crystal	symmetry	system	functional	result
orthorhombic Na$_2$AgSb	No. 63	temperature: 300	Boltzmann equation in PET-MAD, on a structure that the potential relaxed and DFT didn't	mean lattice thermal conductivity at 300 K by the Boltzmann equation in a learned potential 1.30 W/(m K); lattice thermal conductivity in its best direction at 300 K by the Boltzmann equation in a learned potential 1.76 W/(m K); lattice thermal conductivity in its worst direction at 300 K by the Boltzmann equation in a learned potential 0.93 W/(m K); ratio of the best direction's lattice thermal conductivity to the worst's at 300 K by the Boltzmann equation in a learned potential 1.90; mean lattice thermal conductivity with one isotope of each element at 300 K by the Boltzmann equation in a learned potential 1.30 W/(m K); mean width of the phonons, as a share of their frequency, at 300 K by the Boltzmann equation in a learned potential 3.89 %
orthorhombic Y$_3$In$_5$	No. 63	-	r2SCAN	density 6.77 g/cm³; energy above competing phases -28 meV/atom; cohesive energy 3.66 eV/atom; states at Fermi level 0.48 per eV per atom